- hcp Ru (20-21)[1-210] symmetric tilt grain boundary containing H, 0.72 nm² per solute atom: r2SCAN meta-GGA (remark: this method missed its lab check) lowest segregation energy, referenced to an interstitial site in bulk Ru (negative values favour segregation) -0.25 eV